DFT results

isolated slab with 5 metal-atom layers built from bulk ferroelectric Pca21 Hf0.5Zr0.5O2 in the (111) orientation, polar axis [001], Hf planes alternating with Zr planes, adsorbed F⁻ (positive face) and H⁺ (negative face), each at a coverage of 1 per 45 Å² by r2SCAN+rVV10 (remark: not checked against measurements) => surface formation energy (mean of both faces, relative to the crystal and free HF at 0 K) 1.14 J/m², energy with respect to the bulk monoclinic (P21/c) phase and isolated HF at 0 K 361.9 meV per cation, polymorph energy of the bulk from which the slab was cut, measured from the monoclinic (P21/c) bulk 38.7 meV per cation, adsorption energy ΔE_ads of HF on the bare slab, normalized per pair of surface charges added (negative if stabilizing) -2.954 eV
a free-standing (111) film of 5 cation layers cut from polar orthorhombic (Pca21) ZrO2, polar axis c, with 1 × (F⁻ added on the positive face and O replaced by F on the negative face) per 46 Å² cell by LDA on r2SCAN+rVV10 geometries (remark: not checked against measurements) => surface formation energy (mean of both faces, relative to the crystal and free HF and H2O at 0 K) 0.95 J/m², E_rel w.r.t. bulk monoclinic P21/c, HF(g) and H2O(g) at 0 K 313.0 meV per cation, polymorph energy of the bulk from which the slab was cut, measured from the monoclinic (P21/c) bulk 40.1 meV per cation, formation energy per surface charge pair from the bare film and HF, with H2O as byproduct (negative values are favorable) -3.304 eV, difference in vacuum energy level, positively poled face minus negatively poled face 0.30 eV